Computed values

HSE06 on r2SCAN geometries run on a-InGaZnO4 (low density, 5.53 g/cc), O atom (bonded to 2 In and 2 Zn; 3.40 Å from the defect) at an O vacancy holding two H (charge +2; as one H on metal and a hydroxyl; the missing O was bonded to 3 In and 1 Ga; nearest metals Ga at 1.9 Å, In at 2.3 Å, In at 2.4 Å, In at 2.6 Å and In at 3.5 Å) (remark: such values missed their lab check; a learned potential made the glass; includes a lasting rearrangement of the glass) finished: quadrupole coupling C_Q of ¹⁷O = 3.37 MHz
ωB97M-V//r2SCAN+rVV10 with a CCSD(T) cluster correction run on Si(111) whose top-layer Si atoms each carry one H, etch step (*Si)GeH2Cl + HF(g) + H2O(g) → *SiH + GeH2ClF(g) + H2O(g) (HF breaking the last Ge-Si back bond, with H2O as the proton's relay), simulation cell with a 1.15 nm² cross-section parallel to the surface (remark: not checked against measurements) finished: co-adsorption energy of both molecules before reaction (negative if bound) = -0.71 eV, reaction energy (from the separated reactants to the separated products) = 0.04 eV, reaction energy (from the separated reactants to the adsorbed products, before desorption) = -0.49 eV, desorption energy of both gaseous products = 0.53 eV
r2SCAN+rVV10 run on 1L-MoSe2 on 1L-WSe2 (R-type, AbA BcB), bottom-up stacking notation, uppercase anions, strained into a commensurate 1×1 cell, clamped-ion calculation with symmetric dual-gate doping and 300 K carriers (remark: not checked against measurements; rough if the carriers fill a light pocket) finished: Fermi level minus the valence band maximum with 3×10¹³ holes per cm² = -53 meV, Fermi level minus the valence band maximum with 1×10¹³ holes per cm² = -1 meV, Fermi level minus the valence band maximum with 0.3×10¹³ holes per cm² = 37 meV, Fermi level minus the conduction band minimum with 0.3×10¹³ electrons per cm² = -35 meV, Fermi level minus the conduction band minimum with 1×10¹³ electrons per cm² = -2 meV, Fermi level minus the conduction band minimum with 3×10¹³ electrons per cm² = 19 meV
r2SCAN-D4//ωB97X-D3(BJ) run on reaction RuOBr2(g) + e⁻ → RuOBr⁻(g) + Br(g) (remark: not checked against measurements; a ground state's spin is unsure) finished: thermochemical threshold energy at 0 K = 0.74 eV
HSE run on interface model of orthorhombic Hf0.5Zr0.5O2(100) on a-SiO2, Zr atom (bonded to 6 O at 2.08 to 2.56 Å; 1.7 Å from the defect's centre; 6.3 Å into the orthorhombic Hf0.5Zr0.5O2 from the interface) at an O vacancy (charge -2; 5.7 Å into the orthorhombic Hf0.5Zr0.5O2 from the interface) in a stack (remark: one small model of the interface; the alloy is an ordered stand-in) finished: intrinsic-atomic-orbital (IAO) charge of Zr (ground state) = 1.09 e
HISS run on a-In2O3:O_i, at a site where it rests at charge 0 as a peroxide ion, with O bonded to In at 2.18 Å, In at 2.49 Å, In at 2.54 Å, and O bonded to In at 2.11 Å, In at 2.36 Å, In at 2.45 Å, Fermi level at the conduction band minimum, against ½O2 (remark: a learned potential made the glass; not checked against measurements, and a related check on crystals missed; one site in one model) finished: formation energy (charge 0) = 1.02 eV, formation energy (charge -2) = -1.89 eV
r²SCAN run on platinum (space group Fm-3m, no. 225), O bound to a monovacancy, exposed to H2O and H2 at 1 bar each, equilibrium vacancy population, compound formation suppressed (remark: not checked against measurements; run without spin, though r2SCAN would give the crystal moments) finished: log10 of the solubility in O atoms per host atom (100 °C) = -46.7, log10 of the solubility in O atoms per host atom (400 °C) = -26.4, log10 of the solubility in O atoms per host atom (800 °C) = -16.9
ωB97X-D3(BJ) run on gaseous TaCl5(thf)⁺, doublet, cation of: pentachloro(tetrahydrofuran)tantalum finished: highest Hirshfeld spin population on one Cl atom = 0.49, Hirshfeld spin population on the tetrahydrofuran ligand = 0.00
RPBE//rev-vdW-DF2 run on CO adsorbate layer on the mixed Ni–Si termination of NiSi(010) (axis convention b < a < c), 1.16 nm² of surface per periodic cell (remark: not checked against measurements) finished: mean adsorption energy per adsorbate (negative if bound) (12.1 per nm²) = -0.40 eV, mean adsorption energy per adsorbate (negative if bound) (13.9 per nm²) = -0.22 eV
ωB97M-V//ωB97X-D3(BJ) run on gaseous FeCp2⁺, cation of: bis(cyclopentadienyl)iron finished: ground-state spin multiplicity = 2
r²SCAN run on Ga2O3 (amorphous), O atom (bonded to 3 Ga; 2.89 Å from the defect) at an O vacancy (charge 0; the missing O was bonded to 3 Ga; nearest metals Ga at 1.4 Å, Ga at 1.5 Å, Ga at 2.3 Å, Ga at 3.2 Å and Ga at 3.6 Å) (remark: not checked against measurements; a learned potential made the glass; with the core hole its sign may differ) finished: initial-state O 1s binding-energy shift (relative to its element's mean in the defect-free film) = 0.01 eV, initial-state O 1s binding-energy shift (relative to the same atom without the defect) = 0.03 eV
HSE run on a C dangling bond (backed by three Si, a C adatom on the hollow site) near the interface of SiO2 on the polar faces of 4H-SiC (model 4), 0.4 Å into the amorphous SiO2 from interface 1, the Si face, (0001), of 4H-SiC against SiO2 (remark: one site in one model; this method missed its lab check) finished: transition level above valence band of 4H-SiC (+1/0) = 0.17 eV, transition level below conduction band of 4H-SiC (+1/0) = 2.97 eV, transition level above valence band of amorphous SiO2 (+1/0) = 2.69 eV, transition level below conduction band of amorphous SiO2 (+1/0) = 4.78 eV, transition level above valence band of 4H-SiC (0/-1) = 2.10 eV, transition level below conduction band of 4H-SiC (0/-1) = 1.04 eV
r2SCAN on HSE06 geometries run on alpha-aluminium oxide, H–vacancy defect pair (H_i–V_Al), charge -1, spin 1/2, about C1 symmetry, nucleus: H with 1 O at 0.98 Å, part of the defect, 2.49 Å from the atom with the most spin finished: isotropic ¹H hyperfine coupling a = 0.02 MHz, axial ¹H hyperfine coupling b (A∥ = a + 2b) = 4.07 MHz, net spin on the atom (in its Voronoi cell) = 0.002 electrons
RPBE on r2SCAN+rVV10 geometries run on single Pt atom on suspended pristine graphene, 4% biaxial tension applied (remark: the same calculation in r2SCAN+rVV10 missed its lab check) finished: binding energy (at its deepest site, against the free atom, positive if bound) = 1.34 eV, energy relative to the free atom (at the transition state for passing through) = 6.01 eV
r2SCAN+rVV10//rev-vdW-DF2 run on Rh(111) with adsorbed CN (remark: the same calculation in rev-vdW-DF2 missed its lab check; the slab's lower magnetic state isn't used) finished: formation energy (against CH4(g), NH3(g) and H2(g)) = 2.32 eV
ωB97M-V/SMD//B3LYP-D4 run on aqueous Si-N bond rupture in the Si(OSiH3)2(NH2)-NHSiH3 cluster model of Si oxynitride with HF2⁻ as the etching species, 1 M etchant, 3 more waters treated explicitly, associative channel (remark: this method missed its lab check) finished: Gibbs energy of the reactant complex relative to the separated reactants (25 °C) = 34.7 kJ/mol, Gibbs energy of the first transition state relative to the separated reactants (Si-F forms, 25 °C) = 40.1 kJ/mol, Gibbs energy of the first intermediate relative to the separated reactants (adduct, 25 °C) = -25.8 kJ/mol, Gibbs energy of the second transition state relative to the separated reactants (Si-F forms, 25 °C) = 7.6 kJ/mol, Gibbs energy of the second intermediate relative to the separated reactants (adduct, 25 °C) = -29.9 kJ/mol, Gibbs energy of the third transition state relative to the separated reactants (H transfer, 25 °C) = 3.2 kJ/mol
r2SCAN+rVV10 run on amorphous Ta2O5, reaction Ta-O + H2O → Ta-OH + H-O of one molecule with one Ta-O bond, at one 2.06 Å bond picked for a low transition state, with the attacked Ta bonded to 5 O, and the leaving O to 2 Ta at an angle of 139° to the bond, at the transition state (remark: a learned potential made the glass; other bonds change too; the attacked bond doesn't fully break) finished: imaginary wavenumber with the rest of the glass held still = 274 cm-1, distance from the attacked Ta to the leaving O = 2.28 Å, distance from the attacked Ta to the molecule's O = 2.49 Å, distance from the molecule's O to the transferred H = 1.29 Å, distance from the leaving O to the transferred H = 1.13 Å
HSE06 on r2SCAN+rVV10 geometries run on tetragonal (P42/nmc) ZrO2 with Mg on 3.12% of the cation sites and compensating vacancies on 1.56% of the O sites, clamped to the polar phase's (001) plane at -3% biaxial strain, in its own lowest orientation, one quasi-random Zr31MgO63 cell (remark: not checked against measurements) finished: highest filled level relative to the polar Pca21 film's (aligned at the anions) = -0.03 eV, lowest empty level relative to the polar Pca21 film's (aligned at the anions) = 0.34 eV
r²SCAN run on three-coordinate Ge site (all three neighbors Si) close to the interface in SiO2-covered unstrained Si0.75Ge0.25(001), 0.5 Å into the Si0.75Ge0.25 from interface 2, total charge 0, reaction: Ge• + H2 → Ge-H + H (remark: one path at one site in one model; the end was held apart, and is no minimum; the same calculation in HSE06 missed its lab check) finished: reaction energy (final less initial state) = 1.43 eV
B2GP-PLYP-D3(BJ)//ωB97X-D3(BJ) run on the gas-phase dissociation TiF3Cl → TiF2Cl + F (remark: not checked against measurements) finished: bond dissociation energy at 0 K = 5.61 eV
ωB97M-V//r2SCAN+rVV10 run on CHF3 precursor or reactant on a fluorinated hexagonal wurtzite ZnO(10-10) surface with 11.9 fluorine atoms per nm², molecular adsorbate, areal density 0.75 nm⁻² (remark: not checked against measurements; the surface is metastable, as it has a lower form) finished: adsorption energy (negative if bound) = -0.38 eV
HSE run on α-AlF3 (space group R-3c), interstitial Mo (remark: a lower state may be missing; this method missed its lab check on levels) finished: zero phonon line (hole capture at charge +1) = 6.34 eV, relaxation energy (hole capture at charge +1) = 1.47 eV, mean phonon energy (hole capture at charge +1) = 74 meV, lower bound on the Huang Rhys factor (hole capture at charge +1) = 19.9, classical barrier to nonradiative capture (hole capture at charge +1) = 4.05 eV, emission peak if radiative (hole capture at charge +1) = 4.87 eV
PBE0-D3(BJ)//ωB97X-D3(BJ) run on gas-phase ion-pair formation e⁻ + Co(acac) → Co⁺ + acac⁻ + e⁻, acac: acetylacetonato (remark: not checked against measurements) finished: thermochemical threshold energy at 0 K = 8.60 eV
r2SCAN+rVV10 run on bare Ru(0001) slab, dicarbonyl(cyclopentadienyl)(ethyl)ruthenium adsorbed on a full inhibitor layer of butanethiol (bound by BuSH → C4H9S* + ½ H2; 5.7 per nm²), less one molecule per cell,, cell footprint 1.57 nm² finished: shortest distance from the molecule's H to an inhibitor's H = 2.20 Å, height of the precursor's Ru above the undisturbed layer's top heavy atom = 1.8 Å, net Bader charge of the adsorbed molecule = -0.01 e
r²SCAN run on alpha-Si3N4 (space group P31c), interstitial B (remark: the spin is unsure; a lower state may be missing) finished: unpaired electrons (charge +3) = 0.0, unpaired electrons (charge +2) = 1, unpaired electrons (charge -1) = 0.0, unpaired electrons (charge -2) = 1, unpaired electrons (charge -3) = 0.0, local moment on the B atom (charge +2, in its PAW sphere) = 0.42 μB
optB88-vdW//rev-vdW-DF2 run on the reaction SiH2OCH(CH2N(CH3)2)(CH3)* → dmap* + SiH2* on Si-terminated NiSi2(111), dmap: 1-dimethylamino-2-propoxide (remark: the same calculation in rev-vdW-DF2 missed its lab check) finished: activation barrier from the adsorbed reactant = 0.85 eV
r2SCAN+rVV10 run on zinc blende Al0.75Sc0.25N with Si on 6.25% of the cation sites and compensating vacancies on 2.08% of the cation sites, stress-free, one quasi-random Al32Sc12Si3N48 cell finished: effective coordination number of Al = 4.0, mean bond length of Al = 1.903 Å, effective coordination number of Sc = 3.9, mean bond length of Sc = 2.065 Å, effective coordination number of Si = 3.9, mean bond length of Si = 1.763 Å
PBE0-D3(BJ)//ωB97X-D3(BJ) run on gas-phase dissociative ionization e⁻ + WF5(OiPr) → WF5⁺ + OiPr + 2 e⁻ (remark: not checked against measurements) finished: thermochemical threshold energy at 0 K = 12.94 eV
r2SCAN+rVV10 run on monoclinic HfO2 (P21/c) alloyed with Ce at 12.5% of the metal sites, zero pressure, one Hf28Ce4O64 SQS finished: shortest edge of the pseudocubic cell = 5.158 Å, middle edge of the pseudocubic cell = 5.221 Å, longest edge of the pseudocubic cell = 5.319 Å
LAK on r2SCAN geometries run on amorphous In-Ga-Zn-O (In:Ga:Zn = 1:3:6), Zn atom (bonded to 4 O; 3.13 Å from the defect) at interstitial H (charge -1; as H on metal; nearest metals Zn at 1.6 Å, Zn at 1.7 Å, Zn at 2.7 Å, Zn at 3.0 Å and Zn at 3.0 Å) (remark: such values missed their lab check; a learned potential made the glass; usually not the lowest form at this charge) finished: quadrupole coupling C_Q of ⁶⁷Zn = 12.6 MHz
r2SCAN+rVV10 run on oxygen-deficient ferroelectric o-phase Hf0.5Zr0.5O2 (Pca2_1), uncompensated, O-site vacancy fraction 3.12%, σ = 0, Hf16Zr16O62 SQS (one configuration), monodomain, direction 1 = longest axis, direction 3 = +P defined from the fluorite structure (remark: not checked against measurements) finished: elastic constant C11 = 388 GPa, elastic constant C22 = 386 GPa, elastic constant C33 = 353 GPa, elastic constant C23 = 122 GPa, elastic constant C13 = 114 GPa, elastic constant C12 = 155 GPa
B3LYP-D4/C-PCM run on Si nitride Si-N bond cleavage by F⁻ (Si(NH2)2(OH)-N(SiH3)2 cluster, water as solvent), 1 M etchant, 3 more waters treated explicitly, associative channel (remark: this method missed its lab check; ωB97M-V's Si-N barriers are far below those from measured etch rates) finished: Gibbs energy rise at 25 °C (between the two points that set ωB97M-V's barrier) = 100.1 kJ/mol